First-principles data

- scandium trialuminide (Al3Sc) in No. 221, substitutional Cr solute on the Sc site at a coherent (111) twin boundary: DFT (r2SCAN) magnetic moment of Cr (on the site nearest the fault plane) 3.17 μB, magnetic moment of Cr (far from the fault) 3.12 μB
- copper (Cu) in No. 225, substitutional Cr on the Cu site at the (111) intrinsic stacking fault: DFT (r2SCAN) magnetic moment of Cr (on the site nearest the fault plane) 3.41 μB, magnetic moment of Cr (far from the fault) 3.39 μB